First-principles data

When Mg diffusion along the Σ5 (210)[001] symmetric tilt grain boundary in fcc Al is calculated with DFT-r2SCAN (remark: this method missed its lab check), the relative energy of substitutional Mg, referenced to the most stable Mg state there is 0.00 eV, the energy of the Mg–vacancy complex on Al sites above the most stable Mg configuration there is 0.24 eV and the energy of interstitial or interstitialcy Mg above the most favourable Mg configuration there is 0.25 eV.